DFT results

Q: What does RPBE//rev-vdW-DF2 give for the reaction MoO2Cl2* + Si* → MoO2Cl* + SiCl* on Si-terminated Mo3Si(110) precovered with 11.8 O per nm² (1.35 nm² cell) (remark: this method puts whole depositions too far uphill; the surface itself rearranges; the layer rearranges into a higher form than its reference, and a lower one may exist; it may split as it lands; an adsorbed state may be short-lived; the layer has a lower arrangement that the search missed)?
A: The reaction energy for separately adsorbed reactants and products is -1.04 eV.

Q: What does r2SCAN+rVV10//rev-vdW-DF2 give for the reaction Ni(tmeda)Cl* → Ni(tmeda)* + Cl* on Ni(111) (tmeda: tetramethylethylenediamine) (remark: this method puts whole depositions too far uphill)?
A: The reaction energy for separately adsorbed reactants and products is -0.07 eV.

Task: estimate the RPBE//rev-vdW-DF2 result for the transfer of one hydrogen atom from CH3OH* to the surface, leaving CH2OH*, on Ru(10-15) initially covered with 1.8 Cp rings/nm² (1.69 nm² cell) (remark: not checked against measurements).
Answer: reaction energy for separately adsorbed reactants and products -0.17 eV

Task: estimate the RPBE//rev-vdW-DF2 result for the reaction Co(tmeda)(C2H4)* → Co(C2H4)* + tmeda* on Co(0001) (tmeda: tetramethylethylenediamine) (remark: this method puts whole depositions too far uphill).
Answer: reaction energy for separately adsorbed reactants and products 0.15 eV